First-principles data

| Formula | Space group | Functional | Remark | Mixing energy relative to Co₃Ga₂Ge₂ and Co₃Ga₂Sn₂ in the Immm structure [meV per atom] |
|---|---|---|---|---|
| monoclinic Co₃Ga₂SnGe | C2/c, monoclinic | HSE06 | doubtful: it includes the strain energy of another functional's geometry | -32.61 |